DFT results

| Crystal | Space group | Functional | Average volume per atom [Å3/atom] |
|---|---|---|---|
| SiOS | Pnma | rev-vdW-DF2 | 18.1 |
| BAs3O6 | P21 | HSE | 18.0 |
| Au3Pt2Ba | P6/mmm | r²SCAN | 21.0 |
| GaCu7K40O16Se8 | Imm2 | HSE | 27.6 |